DFT results

## clean (100)-oriented MgO surface, surface Mg atom (bonded to 5 O, and to O of the adsorbate; level with the adsorbate-free surface's top heavy atom; one of 3 alike) beside intact adsorbed W(CO)6, adsorbed at an areal density of 0.71/nm²
r2SCAN+rVV10 results
Mg-O bond length (min): 2.09 Å
longest Mg–O bond: 2.16 Å
surface–adsorbate Mg–O bond length: 2.35 Å